DFT results

At the DFT-HSE06 level, PdTi4S8 (R-3m) shows a theoretical band gap Eg of 0.00 eV.
At the DFT-r2SCAN level, Rh4Cu3Ge (I4/mmm) shows a theoretical band gap Eg of 0.00 eV.